Calculated properties

Within r2SCAN+rVV10, a shorted capacitor of tetragonal (P4mm) PbTiO3 (001) between Pt(001) electrodes (17 cation planes thick, ending in PbO, fcc Pt strained to fit the film, abrupt single-domain model, with Ca in place of all the outermost cations at its top interface, polarized away from the top interface, planes counted from the interface that the polarization points away from) (remark: not checked against measurements) is found to have a Bader charge averaged over the cations in cation plane 7 of 1.43 e, a Bader charge averaged over the cations in cation plane 8 of 2.29 e, a Bader charge averaged over the cations in cation plane 9 of 1.43 e, a Bader charge averaged over the cations in cation plane 10 of 2.29 e, a Bader charge averaged over the cations in cation plane 11 of 1.43 e and a Bader charge averaged over the cations in cation plane 12 of 2.30 e.

Within ωB97M-V//ωB97X-D3(BJ), the gas-phase reaction Si(OCH3)3(CH2CH2CH3) + cyclo[NHSiH2NHSiH2] → Si(OCH3)2(CH2CH2CH3)(cyclo[NSiH2NHSiH2]) + CH3OH (second reactant: a molecular model of a silazane ring of two Si; surface modeled: silicon nitride) is found to have an Eckart tunneling coefficient of the highest-lying transition state at 100 °C of 2.7, an Eckart tunneling coefficient of the highest-lying transition state at 200 °C of 1.8, an Eckart tunneling coefficient of the highest-lying transition state at 300 °C of 1.5 and an Eckart tunneling coefficient of the highest-lying transition state at 400 °C of 1.3.

Within LDA, ferroelectric orthorhombic (Pca2_1) HfO2 with 3.12% uncompensated oxygen vacancies (per O site) ((001) film at 0% biaxial strain, Hf32O62 cell, uniform polarization reversal through the tetragonal structure) (remark: not checked against measurements) is found to have a polarization reversal barrier of 79.4 meV per formula unit, a total energy change on polarization reversal with the dopant configuration frozen of 0.0 meV per formula unit and a half the switched polarization along c of 58.3 μC/cm2.

the gas-phase reaction SnHMe3 → SnHMe2 + Me was studied in a collision-limit estimate on ωB97M-V//PBE0-D3(BJ) (remark: not checked against measurements), where its upper-bound log10 k(p→∞) at 200 °C, with k in s⁻¹ equals -13.7, its upper-bound log10 k(p→∞) at 300 °C, with k in s⁻¹ equals -8.0 and its upper-bound log10 k(p→∞) at 400 °C, with k in s⁻¹ equals -4.1.